With ωB97M-V/SMD//B3LYP-D4, we obtain for the NH<sub>3</sub>-aided water scission of the Si-O bond in Si(OH)<sub>3</sub>-OH, in the aqueous phase (1 M etchant, 3 more waters treated explicitly, associative channel) (remark: this method missed its lab check; the change with temperature is unreliable) a Gibbs free energy barrier at 80 °C (largest rise from the reactants or any preceding minimum) of 69.7 kJ/mol and a common logarithm of the transition-state theory (TST) rate per bond per second in 1 molar etchant at 80 °C of 2.6. With ωB97M-V/SMD//B3LYP-D4, we obtain for the aqueous cleavage of the Si-O bond of Si(OSiH3)(OH)2-OSiH3 (a cluster model of SiO2) by water (4 further explicit waters, in pure water, associative path) (remark: this method missed its lab check; the change with temperature is unreliable) a Gibbs free energy barrier at 80 °C (largest rise from the reactants or any preceding minimum) of 94.0 kJ/mol, a common logarithm of the transition-state theory (TST) rate per bond per second in pure water at 80 °C of -1.0, a Gibbs free energy barrier at 160 °C (largest rise from the reactants or any preceding minimum) of 112.9 kJ/mol and a common logarithm of the transition-state theory (TST) rate per bond per second in pure water at 160 °C of -0.7. Calculations on the aqueous cleavage of the Ge-H bond of GeH2(GeH3)-H (a cluster model of germanium) by HF with H3O⁺ (direct reaction with 1 M pre-associated etchant without forming an adduct, 3 extra explicit solvent waters) with ωB97M-V/SMD//B3LYP-D4 (remark: this method missed its lab check; the change with temperature is unreliable; ωB97M-V's barriers for Ge and SiGe are far above those from measured etch rates) yield a Gibbs free energy barrier at 80 °C (largest rise from the reactants or any preceding minimum) of 143.9 kJ/mol and a log10 k (Eyring, per bond, k in s⁻¹, 80 °C, 1 M preassociated etchant) of -8.4. With ωB97M-V/SMD//B3LYP-D4, we obtain for HF attack on a Ge(OH)F<sub>2</sub>-OSiH<sub>3</sub> cluster representing oxidized SiGe with Ge–O bond rupture in aqueous medium (1 M etchant, 3 more waters treated explicitly, associative channel) (remark: this method missed its lab check; the change with temperature is unreliable; another path, with a much lower barrier, may be taken instead) a Gibbs free energy barrier at 80 °C (largest rise from the reactants or any preceding minimum) of 38.5 kJ/mol and a common logarithm of the transition-state theory (TST) rate per bond per second in 1 molar etchant at 80 °C of 7.2. With ωB97M-V/SMD//B3LYP-D4, we obtain for the aqueous cleavage of the Si-As bond of SiH2(OH)-AsH2 (a cluster model of arsenic-doped silicon) by OH⁻ with N(CH3)4⁺ (3 further explicit waters, etchant at 1 mol/L, its parts already together, associative path) (remark: this method missed its lab check; the change with temperature is unreliable) a Gibbs free energy barrier at 80 °C (largest rise from the reactants or any preceding minimum) of 62.3 kJ/mol and a log10 k (Eyring, per bond, k in s⁻¹, 80 °C, 1 M preassociated etchant) of 3.7. With ωB97M-V/SMD//B3LYP-D4, we obtain for H<sub>3</sub>O⁺-mediated Si–O bond hydrolysis in Si(OSiH<sub>3</sub>)F<sub>2</sub>–OSiH<sub>3</sub> (SiO<sub>2</sub> cluster model) in aqueous solution (without additional explicit water molecules, etchant 1 mol L⁻¹, associative route) (remark: this method missed its lab check; the change with temperature is unreliable; with so few waters the barrier may be far off) a Gibbs free energy barrier at 80 °C (largest rise from the reactants or any preceding minimum) of 109.9 kJ/mol, a common logarithm of the transition-state theory (TST) rate per bond per second in 1 molar etchant at 80 °C of -3.4, a Gibbs free energy barrier at 160 °C (largest rise from the reactants or any preceding minimum) of 120.4 kJ/mol and a common logarithm of the transition-state theory (TST) rate per bond per second in 1 molar etchant at 160 °C of -1.6.